SiGe2N4 (space group P21/m, #11), In substitutional on Ge (site 2 of 2), 1/8 substitution by DFT (LDA) (remark: doubtful: the moment doesn't fit the electron count, so bands are partly filled on this k-mesh) => total spin moment m_s of the cell 0.829 Bohr magnetons, largest on-site spin moment 0.090 Bohr magnetons
Ag2SbF8 (space group C2/m, #12) by DFT (r2SCAN) => E_f -1.96 eV per atom
In2SbSe (space group P4/mmm, #123), (110)-oriented surface, d_slab = 5.9 Å by DFT (r2SCAN) => surface formation energy 0.23 J/m²
SrAuAg (space group Pnma, #62), (110)-oriented surface, d_slab = 7.9 Å by optB88-vdW (remark: doubtful: it includes the strain energy of another functional's geometry) => surface formation energy 1.10 J/m²
ordered Sn0.75Ge0.25O2 (space group C222, #21) by DFT (r2SCAN) => lattice constant a 5.549 Å, b-axis lattice constant 9.908 Å, c 5.562 Å
Rb3CrH6 (space group Fm-3m), (110) surface, 6.2 Å film by DFT (r2SCAN) => electron affinity 0.97 eV
LiCaSn (space group P-6m2) by DFT (r2SCAN) => E_f -0.65 eV per atom
WV2O6 (space group P42/mnm, #136), (100)-oriented surface, d_slab = 9.3 Å by hybrid DFT (HSE06) (remark: doubtful: it includes the strain energy of another functional's geometry) => surface formation energy 1.29 J/m²